{"formula": "reaction Mo(PhMe)2(g) + 3 H2(g) → Mo(s) + PhMe(g) + 7/2 C2H4(g)", "xc": "r2SCAN+rVV10//rev-vdW-DF2", "remark": "this method missed its lab check, putting depositions too far uphill", "electronic reaction energy [eV]": -0.07, "reaction free energy with each gas at 1 bar (200 °C) [eV]": -0.84, "reaction free energy with each gas at 1 bar (300 °C) [eV]": -1.08, "reaction free energy with each gas at 1 bar (400 °C) [eV]": -1.31}